Calculated properties

At the DFT (PBEsol) level, MnReGa2Si2 (space group #74) (remark: doubtful: the gap is so narrow that the bands may be inverted) shows a hole conductivity effective mass (directional harmonic mean) of 1.023 m_0.
According to DFT (r2SCAN), PtTiCu2 (space group Cmmm) has a density ρ of 11.25 g/cm3, an average nearest-neighbour interatomic distance of 2.589 Å, a cell parameter a of 5.179 Å, a lattice parameter b of 7.608 Å, a unit-cell parameter c of 2.772 Å and a mean distance d_avg of the 12 nearest atoms from the Ti site of 2.684 Å.
According to OFR2, Sr3Ca3SnS8 (space group #166) (uniaxial strain ∥ [11-20]: +3%, transverse dimensions constant) has a computed min. direct gap of 1.233 eV.
At the vdW-DF2 level, CuNCO (space group #63) (remark: doubtful: it relaxed to a cell whose proportions differ from the given one's by over 8%) shows an atomic volume of 15 Å³ per atom.